Calculations on a defect pair of an In monovacancy and Ti at the In position in cubic indium sesquioxide (defect charge -1, S = 1/2, In positions (6 × O, d_avg = 2.18 Å) and (6 × O, d_avg = 2.19 Å), ~C1 point symmetry) with DD-PBE0 on HSE06 geometries (remark: this charge is never the stable one) yield a total net spin on indium atoms of -0.02 electrons, a total net spin on oxygen atoms of 1.02 electrons and a total net spin on titanium atoms of 0.00 electrons. Calculations on the gas-phase dissociative electron attachment e⁻ + AsH(CF3) → AsH⁻ + CF3 with CCSD(T)//ωB97X-D3(BJ) (remark: not checked against measurements) yield a thermochemical reaction threshold ΔE(0 K) of 1.44 eV. Calculations on aniline adsorbed on bare anatase TiO2(101) (adsorbed without dissociation, 0.86/nm²) with r2SCAN+rVV10 yield a binding energy to the surface (negative if bound) of -1.46 eV. Calculations on fcc-Al(111)/rs-TiN(111)/fcc-Al(111) with an N-terminated, 7-atomic-layer TiN film (aligned leads, parallel close-packed directions, layers given bottom to top and strained no more than 3.7%) with PBEsol (remark: the same calculation in r2SCAN missed its lab check; an idealized interface) yield an adhesion strength as work of adhesion, TiN to overlying Al of 5.14 J m-2. Calculations on B1-phase Ga0.75Sc0.25N with La occupying 4.17% of cation sites (no applied stress, one SQS realization with cell contents Ga34Sc12La2N48) with PBEsol (remark: the same calculation in r2SCAN+rVV10 missed its lab check) yield a total energy relative to the wurtzite structure of 447.0 meV per formula unit. Calculations on Heusler Rh2CuSn (r2SCAN-relaxed structure) with HSE06 + Boltzmann transport with a constant relaxation time (remark: the same calculation in r2SCAN missed its lab check on Hall coefficients for a constant mean free path) yield an ordinary Hall coefficient R0 in the weak-field limit at 295 K (negative for electron-like carriers) of 3.19 ×10⁻¹⁰ m³/C. With LAK on r2SCAN geometries, we obtain for a Zn atom (bonded to 4 O; 3.64 Å from the defect) at an O vacancy holding two H (charge 0; as two H on metals; the missing O was bonded to 1 In and 3 Zn; nearest metals Zn at 1.9 Å, Zn at 2.1 Å, Zn at 2.2 Å, In at 2.3 Å and Zn at 3.0 Å) in amorphous indium-zinc oxide (1:3 In:Zn) (remark: such values missed their lab check; a learned potential made the glass; the sign means little, as η is near 1) a ⁶⁷Zn quadrupole coupling constant (C_Q) of 17.8 MHz. Calculations on the splitting of an adsorbed H2 molecule into 2 H adatoms on F-precovered Mo(321), F coverage 10.8 nm⁻² (A = 1.11 nm²) with harmonic transition-state theory on r2SCAN+rVV10//rev-vdW-DF2 (remark: the same calculation in rev-vdW-DF2 missed its lab check on clean surfaces' barriers) yield a log10 of the forward rate coefficient in s⁻¹ at 200 °C of 7.4, a log10 of the forward rate coefficient in s⁻¹ at 300 °C of 7.8, a log10 of the forward rate coefficient in s⁻¹ at 400 °C of 8.1, a 300 °C reverse rate constant per site at unit coverages, log10(k/s⁻¹) of 5.6 and a decadic logarithm of the reactive sticking coefficient at 300 °C in the absence of blocking by the layer of -4.0. Calculations on a defect pair of F at the O position and F at the O position in α-quartz silicon dioxide (charge +1, spin 1/2, about C1 symmetry, nucleus: O with 2 Si at 1.58 to 1.64 Å, 3.38 Å from the atom with the most spin) with r2SCAN on HSE06 geometries (remark: this charge is never the stable one) yield a CQ(¹⁷O) of -5.87 MHz and a spin density integrated over the atom's Voronoi cell of 0.043 electrons. Calculations on the aqueous conversion of [Mg(H2PO4)(H2O)5]⁺ (octahedral, singlet, ligand bound by 1 phosphoryl O, protonated at phosphoryl O ×2) to [Mg(H2PO4)(H2O)4]⁺ (trigonal bipyramidal, singlet, ligand bound by 1 phosphoryl O, protonated at phosphoryl O ×2) (balanced by liquid water; ligand, in any protonation state: phosphate) with LC-ωPBE-D3(BJ)/SMD//B3LYP-D4 with no outer waters (remark: not checked against measurements) yield a standard Gibbs energy change (ΔG°, 25 °C) of 9.7 kJ/mol. Calculations on Si migration by the interstitial mechanism in Ta2N [P-31m] with r2SCAN yield a Bader charge on Si at the saddle point of -0.47 e, a μ(Si) at the transition state of 0.0 μ_B, a relaxation volume at the saddle point of 15.5 Å3, a shortest Si-Ta interatomic distance at the saddle point of 2.22 angstrom and a shortest Si-N interatomic distance at the saddle point of 2.76 angstrom. Calculations on an O atom (bonded to 1 In, 2 Ga and 1 Zn at 2.01 to 2.15 Å) in a-InGaZnO (In:Ga:Zn = 3:1:2) (non-defective cell, melt-quench realization 3) with LAK on r2SCAN geometries (remark: such values missed their lab check; a learned potential made the glass) yield a nuclear quadrupole coupling constant C_Q of ¹⁷O of -2.64 MHz. Calculations on decohesion between adjacent (100) planes in hafnium dioxide (HfO2) [#14] (baddeleyite polymorph, lattice parameters a < b < c, monoclinic angle 100°, split between atomic planes spaced by 0.72 Å to give two oxygen-terminated surfaces) with r2SCAN (remark: not checked against measurements) yield a relaxed cleavage energy (sum over both faces, 1×1 cell) of 3.91 J m-2, an ideal work of separation W_sep to create two unrelaxed surfaces of 4.97 J m-2, a maximum traction under rigid separation of 40.7 GPa, a separation δ at maximum traction of 0.45 angstrom and an unrelaxed cleavage energy per broken bond of 2.12 eV. With rev-vdW-DF2, we obtain for CN* on Al-terminated θ-CuAl2(001) (A = 1.46 nm²) (remark: not checked against measurements; the surface itself rearranges; at best metastable in rev-vdW-DF2; may be far too high, as forms that rebuild the surface were set aside) an adsorbate formation energy, averaged over all adsorbates at 10.9/nm², with respect to CH4(g), NH3(g) and H2(g) of 2.57 eV and an adsorbate formation energy, averaged over all adsorbates at 12.3/nm², with respect to CH4(g), NH3(g) and H2(g) of 2.67 eV. Calculations on the gas-phase ligand exchange WH2Cp2 + SiH2Cl2 → WHCp2Cl + SiH3Cl with PBE0-D3(BJ)//ωB97X-D3(BJ) (remark: not checked against measurements) yield a ΔrH(298 K) of 29.4 kJ/mol. With RPBE//r2SCAN+rVV10, we obtain for the reaction Ni* + 2 Cl* + NH3(g) → NiCl2(NH3)(g) at the added Ni atom (originally bonded to 4 Cl) on NiCl2(10-14) with one added NiCl2 unit (1.44 nm² cell) (remark: not checked against measurements; its electronic state is in doubt) a ΔE_rxn per atom removed (overall reaction) of -0.62 eV. Calculations on N_O in low-density a-InGaZnO4 (5.24 g/cm³) (mean over 3 sites with 1 In + 1 Ga + 1 Zn around the replaced O) with HSE06 (remark: a learned potential made the glass; not checked against measurements, and a related check on crystals missed; a single hole may be bound too weakly) yield a donor level (+/0) below Ec of 1.77 eV, an acceptor level (0/−) below Ec of 0.98 eV, a donor level (+/0) above Ev of 0.83 eV and an acceptor level (0/−) above Ev of 1.62 eV. With DD-RSH-CAM, we obtain for a substitutional Cr impurity in diamond cubic silicon (remark: this charge state isn't settled) a d_min(Cr–Si), q = +1 of 2.51 angstrom, a Δr(Cr) from the lattice site, q = +1 of 0.33 angstrom, a d_min(Cr–Si), q = 0 of 2.46 angstrom, a Δr(Cr) from the lattice site, q = 0 of 0.16 angstrom, a d_min(Cr–Si), q = -1 of 2.42 angstrom and a Δr(Cr) from the lattice site, q = -1 of 0.09 angstrom. With harmonic transition-state theory on r2SCAN+rVV10//rev-vdW-DF2, we obtain for the reaction CNH2* → CNH* + H* on Si-terminated tetragonal WSi2(112) (remark: the same calculation in rev-vdW-DF2 missed its lab check on barriers; the surface itself rearranges) a log10 of the forward rate coefficient in s⁻¹ at 200 °C of 2.7, a log10 of the forward rate coefficient in s⁻¹ at 300 °C of 4.5, a log10 of the forward rate coefficient in s⁻¹ at 400 °C of 5.8 and a 300 °C reverse rate constant per site at unit coverages, log10(k/s⁻¹) of 1.2. Calculations on the etch reaction CaF2(s) + 2 HCl(g) → CaCl2(g) + 2 HF(g) of bulk CaF2 [Fm-3m] with r2SCAN+rVV10 yield a ΔE_rxn per atom removed (overall reaction) of 4.17 eV. With B2GP-PLYP-D3(BJ)//ωB97X-D3(BJ), we obtain for the gas-phase dissociative ionization e⁻ + CoCp(PH3) → Co(PH3)⁺ + Cp + 2 e⁻ (remark: not checked against measurements) a thermochemical reaction threshold ΔE(0 K) of 9.83 eV. Calculations on scandium trialuminide (Al3Sc) [#221] with r2SCAN (remark: not checked against measurements) yield an area-normalized bulk ballistic conductance G_bal/A along [010] at 300 K of 0.581 ×10¹⁵ S/m². Calculations on an isolated pair of neutral Mn and Ru atoms (lowest electronic state found, spin-unrestricted) with scalar-relativistic r2SCAN yield a total spin squared ⟨S²⟩ at an interatomic distance of 0.25 Å of 0.75, a total spin squared ⟨S²⟩ at an interatomic distance of 0.3 Å of 0.76, a total spin squared ⟨S²⟩ at an interatomic distance of 0.35 Å of 0.76, a total spin squared ⟨S²⟩ at an interatomic distance of 0.4 Å of 0.76, a total spin squared ⟨S²⟩ at an interatomic distance of 0.45 Å of 0.76 and a total spin squared ⟨S²⟩ at an interatomic distance of 0.5 Å of 0.76. Calculations on the reaction SiH2Cl2(g) → SiH2Cl* + Cl* (dissociative adsorption) at the two atoms of one dimer (bare Si and bare Si) on H-passivated Si(001)-2×1, except at the reaction site, with a single C atom in the closest non-bonded top-layer site of the same type (surface supercell of 2.36 nm²) with rev-vdW-DF2//r2SCAN+rVV10 (remark: not checked against measurements) yield an adsorption energy before reaction, E(adsorbed) − E(separated) of -0.44 eV and a reaction energy ΔE, separated reactants → product of -2.24 eV. With rev-vdW-DF2, we obtain for the reaction SiCl3N(CH3)2* → SiCl2N(CH3)2* + Cl* on Ni/Si-terminated NiSi(111) (remark: this method missed its lab check; the saddle is mainly another motion than the bond's breaking) a barrier height from the adsorbed reactant to the transition state of 0.30 eV and an ETS − E(gas-phase reactant) of -0.43 eV. With r2SCAN, we obtain for a melt-quenched MoO2 interlayer about 14 Å thick between bcc Mo(110) electrodes (energetically most favorable of 3 small supercell samples, bottom-to-top layer order, in-plane alignment with close-packed rows parallel) (remark: this method missed its lab check; a learned potential made the glass) a W_sep (rigid) at the weakest rigid cut of 2.73 J m-2, a relaxed work of separation at the weakest unrelaxed cut of 1.34 J m-2, a rigid W_sep at the lower Mo/MoO2 interface of 10.99 J m-2 and a rigid W_sep of the interface between MoO2 and upper Mo of 6.97 J m-2. With r2SCAN, we obtain for Sb on O's site at the inversion domain boundary of the type IDB* on (10-10) in ZnO [P63mc] (charge -1) a Bader charge of Sb at the site nearest the fault plane of -0.68 e, a nearest-neighbour distance of Sb at the site closest to the fault plane of 2.425 angstrom, a Bader charge on Sb in the bulk-like region far from the fault of -0.65 e and a shortest bond length of Sb in the bulk-like region away from the fault of 2.432 angstrom. With HSE06, we obtain for O vacancy in amorphous In–Ga–Zn–O with a cation ratio In:Ga:Zn of 5:1:6 (162-atom supercell, sample 2, EF at the CBM, referenced to ½O2) (remark: a learned potential made the glass; not checked against measurements; corrected for the glass's own relaxation) a combined formation (lowest) and long-range migration energy, E_f + Eb, in the +2 charge state of 3.04 eV. Calculations on gaseous NiF3⁺ (cation of: nickel trifluoride) with ωB97M-V//ωB97X-D3(BJ) (remark: a ground state's spin is unsure) yield a 2S+1 (ground state) of 5. Calculations on MoCl5 adsorbed on a full inhibitor layer of ethanol (bound by EtOH + OH* → C2H5O* + H2O; 5.4 per nm²) on amorphous Al2O3 with 7.2 OH/nm² (supercell area of 1.11 nm²) with optB88-vdW//r2SCAN+rVV10 (remark: not checked against measurements; one patch of a glass that a learned potential made; the slab has a lower form) yield an energy change on adsorption of the intact molecule (negative if bound) of -1.13 eV. Calculations on the aqueous reaction Si(OH)3-NH2 + HF + H3PO4 (Si–N cleavage, silicon nitride cluster model) (3 additional explicit water molecules, 1 M preassociated etchant, associative pathway) with PBE0-D3(BJ)/SMD//B3LYP-D4 (remark: this method missed its lab check; the change with temperature is unreliable; ωB97M-V's Si-N barriers are far below those from measured etch rates) yield a log10 of the per-bond transition state theory rate in s⁻¹ at 80 °C with 1 M preformed etchant complex of 9.0 and a log10 of the per-bond transition state theory rate in s⁻¹ at 160 °C with 1 M preformed etchant complex of 9.4. Calculations on the reaction CH3N(C)CH2CH2N(CH2)CH3* → CH3N(C)CH2CH2N(CH)CH3* + H* on Al/Ni-terminated NiAl(110) with rev-vdW-DF2 (remark: not checked against measurements) yield a reaction energy E_rxn, non-interacting separate adsorbates of 0.16 eV.